{"formula": "Ni at the Σ7 (111) twist grain boundary in fcc Cu", "case": "most stable site, one solute atom per 1.16 nm²", "xc": "DFT (r2SCAN)", "minimum Ni-Cu distance from the solute [Å]": 2.51, "net atomic charge of the Ni solute (Bader) [e]": -0.08, "V_Voronoi of the Ni solute [Å³]": 11.2}